crystal & space group & method & remark & single-crystal elastic constant C11 [GPa] & single-crystal elastic constant C12 [GPa] & single-crystal elastic constant C13 [GPa] & single-crystal elastic constant C22 [GPa] & single-crystal elastic constant C23 [GPa] & single-crystal elastic constant C33 [GPa] \\
\hline
AgLaBaTeSe$_2$ & Cmcm, #63 & r2SCAN+rVV10 & elastically unstable & 90.6 & 28.9 & 15.2 & 49.3 & 20.6 & 65.7 \\